As2PS6 (space group P-31m) by RPA@r²SCAN → E_f -0.07 eV atom⁻¹
MgMoO4 (space group No. 63), neutral interstitial oxygen, 36-atom supercell, referenced to the pure elements by PBEsol → formation enthalpy 1.27 eV
Sc2CuGa2(100) (space group No. 127), 9.7 Å slab by PBEsol → DOS within ~0.2 eV of E_F 0.833 states/eV per atom
Au4AgCu2 (space group No. 55), substitutional lithium on the gold site (12-fold site), 1 in every 16 substituted by PBEsol → DOS within ~0.4 eV of E_F 0.304 states/eV per atom
Mg4RhPd2Au(11-20) (space group No. 166), 8.9 Å slab by r2SCAN → γ_surf 1.22 J/m²
CoCl3 (space group No. 148), 2D sheet, 3L by r²SCAN+rVV10 → harmonic average of the effective mass of holes over crystal directions 3.053 mₑ
FeCo4Ge, film, in (100) orientation,, ~15 Å thick, indexed on the ordered crystal's axes by HSE06 → DOS within ~0.2 eV of E_F 0.213 states/eV per atom, spin polarization P close to the Fermi level 1.58 %, largest local magnetic moment (spin contribution) 3.192 μ_B
ordered W1.5Mo0.5Cr(110) (space group No. 123), 6.5 Å slab by PBEsol → work function 4.88 eV
WMoSe3Te (space group No. 187), substitutional arsenic on the selenium site (site 2 of 3), 1 in every 18 substituted by r²SCAN+rVV10 → a 3.360 Å, lattice parameter c 26.67 Å, mean distance between the dopant and its 3 nearest neighbours 2.533 Å, volumetric strain based on volume per atom -0.435 %
Pb7S5Se2(100) (space group No. 2), 8.2 Å slab by PBEsol → ionization energy 4.73 eV
ScFe12 (space group No. 71), neutral missing iron atom (site 1 of 3), 26-site supercell, μ_Fe at the Fe-rich limit by PBEsol (remark: doubtful: it relaxed to a cell whose proportions differ from the given one's by over 8%) → formation enthalpy 1.87 eV
AuAsTe (space group P21/c), (001) surface, 12.9 Å film by HSE06 → work function 5.10 eV
Y3Si2 (space group No. 127), substitutional gadolinium on the yttrium site (4-fold site), 1 in every 18 substituted by r2SCAN (remark: doubtful: it includes the strain energy of another functional's geometry) → substitution energy 0.09 eV
La2Ir2Pt2P3(100) (space group No. 119), 8.2 Å slab by optB88-vdW → DOS within ~0.2 eV of E_F 0.522 states/eV per atom
Sn2Si4C3Ge3 (space group No. 1), neutral missing silicon atom (site 4 of 4), 24-atom supercell, referenced to the pure elements by PBEsol (remark: doubtful: a reported test of magnetic order or of stability may not show what is said of it) → formation enthalpy -0.26 eV
TaW2Mo4 (space group I4mm), (110) surface, 11.1 Å film by r²SCAN+D3(BJ) → work function 4.59 eV